Simulation summary

Compound	Symmetry	System	Method	Remark	Result
(chd)Rh* -> Rh* + chd* on rhodium(100)	-	chd: 1,3-cyclohexadiene	harmonic transition-state theory on r²SCAN+rVV10//rev-vdW-DF2	the same calculation in rev-vdW-DF2 missed its lab check on barriers; the barrier may be far too high, as the path may not begin at the reactant's lowest pose; DFT didn't follow the whole path	log10(k1/s⁻¹), forward step, T = 200 °C -4.2; log10(k1/s⁻¹), forward step, T = 300 °C -1.1; log10(k1/s⁻¹), forward step, T = 400 °C 1.1; common logarithm of the rate constant of the back reaction in s⁻¹ per site, at 300 °C and unit coverages -2.2
Cl-terminated Si(100)-(2×1) (one Cl per dimer atom)	-	one impact of a neutral 25 eV Cl atom, straight down the normal, aimed 1.91 Å off the Si atom sitting 1.2 Å below the top and 0.14 Å off the Si atom sitting 2.5 Å below the top, slab at 0 K, at the point of strongest force on the projectile	r²SCAN molecular dynamics	the slab is thin for this impact; one trajectory, not a mean	projectile depth d below the host's uppermost atom (d < 0 above it) 1.18 Å
Ru(chd)(CO)* -> Ru(CO)* + chd* on ruthenium(0001)	-	chd: 1,3-cyclohexadiene	harmonic transition-state theory on optB88-vdW//rev-vdW-DF2	the same calculation in rev-vdW-DF2 missed its lab check on barriers; an adsorbate's ring lies on the surface, and has nearly left its metal; close to its periodic image, so may depend on the cell's size; DFT didn't follow the whole path	log10(k1/s⁻¹), forward step, T = 200 °C 4.8; log10(k1/s⁻¹), forward step, T = 300 °C 6.2; log10(k1/s⁻¹), forward step, T = 400 °C 7.2
adsorbate-free In2O3(111) (bixbyite)	-	ligand transfer O* + CF4 → O-CF3* + F*, which hands F to a top In atom (originally bonded to 5 O), surface area of 1.78 nm² per cell	ωB97M-V//r²SCAN+rVV10	not checked against measurements; the ligand ends on another atom	energy of reaction, separated reactants to product -2.05 eV
gas-phase ligand exchange CpRu(CO)2Et + SiH(CH3)3 → CpRu(CO)2H + Si(CH2CH3)(CH3)3	-	-	ωB97M-V//ωB97X-D3(BJ)	-	Eckart transmission coefficient for the highest-energy transition state at 100 °C 1; Eckart transmission coefficient for the highest-energy transition state at 200 °C 1; Eckart transmission coefficient for the highest-energy transition state at 300 °C 1; Eckart transmission coefficient for the highest-energy transition state at 400 °C 1
α-Ga2O3	-	F_i, defect charge -1, concentration 1e20 cm⁻³, carrier-phonon scattering not included	PBEsol (partly with r²SCAN force constants) + T-matrix and Boltzmann transport	the same calculation in r2SCAN missed its lab check on dopants that give free carriers; the defect's scattering is probably a little low	in-plane (⊥ c) lattice thermal conductivity at 300 K 14.0 W/mK; lattice contribution to the thermal conductivity in the c direction at 300 K 14.6 W/mK
clean Al(111)	-	ordered monolayer of the thiol C12H10S (R-SH → RS* + ½ H2, R = biphenyl-4-yl)	rev-vdW-DF2	this kind of calculation missed its lab check	surface density that minimises the energy per adsorbed molecule (3.63, 4.15 and 4.84 compared) 3.63 molecules/nm²
(101) face of α-cristobalite SiO2, hydroxylated with 4.9 single silanols per nm², then loaded with 4.9 HCl per nm²	-	one impact of a neutral 50 eV Ar atom, θ = 0°, aim point 0.1 Å from the topmost Si atom, impact parameters 1.42 Å to Cl at 2.3 Å above the top and 0.07 Å to H at 0.8 Å above the top, T = 0 K, depth positive below the host's topmost atom and negative above	r²SCAN molecular dynamics	one trajectory, not a mean	projectile's kinetic energy 27.3 fs into the simulation 34.62 eV; projectile's kinetic energy 33.3 fs into the simulation 21.75 eV; projectile's kinetic energy 79.1 fs into the simulation 12.66 eV; projectile's kinetic energy 199.3 fs into the simulation 1.49 eV; projectile's kinetic energy 354.4 fs into the simulation 1.71 eV; projectile's kinetic energy 501.3 fs into the simulation 1.88 eV
amorphous InGaZnO4 with an amorphous HfO2 overlayer	-	In atom (bonded to 3 O at 2.11 to 2.25 Å and 1 Ga at 2.64 Å; 3.3 Å from the defect's centre; 6.2 Å into the amorphous InGaZnO4 from the other interface) at an O vacancy with added 2 H (charge +2; 5.1 Å into the amorphous InGaZnO4 from the interface) in a stack	r²SCAN ΔSCF on HSE06 geometries	atoms' shifts narrowly missed their lab check; one small model of the interface; includes a wider rearrangement of the stack; the passivant doesn't stay bonded at the defect	In 3d CLS vs. mean BE inside defect-free a-InGaZnO4 0.52 eV
oxygen ingress at the Ni/Si-terminated (010) face of NiSi	-	axes b < a < c, 1.7 O atoms/nm², from its most stable site on the surface to that up to 2.15 Å deep	rev-vdW-DF2 + harmonic transition-state theory	not checked against measurements; a whole plane shifted sideways, so it may depend on the slab's size; a lower route may have been missed; rough, as the saddle is mainly a motion of other atoms	base-10 logarithm of the rate constant in s⁻¹ at 200 °C -24.0; base-10 logarithm of the rate constant in s⁻¹ at 300 °C -17.6; base-10 logarithm of the rate constant in s⁻¹ at 400 °C -13.0
pristine (100) face of TiC	-	ordered monolayer of the carboxylic acid C5H10O2 (R-COOH → RCOO* + ½ H2, R = butyl), coverage 5.36 molecules nm⁻², 1 per surface cell	BEEF-vdW on rev-vdW-DF2 geometries	this kind of calculation missed its lab check; such changes were mostly too negative	ΔΦ -0.20 eV
baddeleyite-type HfO2	-	Al_Hf-Ba_Hf associate, defect charge of -3	r²SCAN	-	Bader partial charge q on one oxygen atom lying 3.1 Å from the defect center -1.39 e; Bader partial charge q on one oxygen atom lying 3.3 Å from the defect center -1.33 e; O QTAIM charge (single atom, 3.4 Å from the defect centre, lower-valued of 2 site types there) -1.44 e; net Bader charge of one oxygen atom located 3.4 Å from the center of the defect, for the higher-valued of 2 kinds of site there -1.29 e; average Bader charge of 2 O atoms 3.5 Å from the defect center -1.28 e; Bader partial charge q on one oxygen atom lying 3.7 Å from the defect center -1.44 e
rutile (TiO2)	-	Co_Ti, charge +1, spin 1, about C1 symmetry, nucleus: O with 3 Ti at 1.93 to 1.99 Å, 2.83 Å from the atom with the most spin, mean of 2 alike	HSE06	this charge is never the stable one	¹⁷O Fermi contact term -1.60 MHz; ¹⁷O anisotropic HFCC A_aniso (A∥ = A_iso + 2A_aniso) -1.43 MHz; ¹⁷O quadrupole coupling constant 1.73 MHz; ηQ 0.87; net spin within the atom's Voronoi cell 0.014 electrons; p contribution to the site's PAW-sphere spin magnetisation 0.013 electrons
CuAl2	I4/mcm, No. 140	randomly placed Re atoms on Cu sites, concentration 36% on the copper sublattice, 11.9 per 100 sites overall, frozen ions, orientationally averaged	LDA + Kubo-Greenwood on PBEsol geometries	not fully relaxed	residual (zero-temperature) resistivity 99.3 μΩ·cm; concentration-normalised residual resistivity of the defects 8.3 μΩ cm per % of sites
additional ruthenium atom in the amorphous Hf2Si2O5N2 matrix	-	charge q = 0, average of all cells	PBEsol on r²SCAN geometries	not checked against measurements; a learned potential made the glass; a lower path may be missing	effective migration barrier over 10 Å, measured from the lowest site 2.35 eV
V_O+H complex in a-InGaO with In:Ga = 2:1	-	average over sites	DD-PBE0 + transition-state theory with r²SCAN prefactors	a learned potential made the glass; not checked against measurements; in r2SCAN it would probably ionise first at some sites	log10 of the hop rate (s⁻¹) for the lowest-barrier jump of metal-bound H to form a hydroxyl, charge state +1, 100 °C -2.3; log10 of the hop rate (s⁻¹) for the lowest-barrier jump of metal-bound H to form a hydroxyl, charge state +1, 250 °C 2.1